First-principles data

## Cu2MgHfO4 (P2/m)
r²SCAN+U results
magnetic moment per atom: 0.00 Bohr magnetons per atom

## YSc6Se8 (P63mc)
DFT-r2SCAN results
magnetic moment per atom: 0.00 Bohr magnetons per atom

## Sn2CaS2 (P-3m1)
r²SCAN+rVV10 results
magnetic moment per atom: 0.00 Bohr magnetons per atom

## LuB12 (Fm-3m)
DFT-r2SCAN results
magnetic moment per atom: 0.00 Bohr magnetons per atom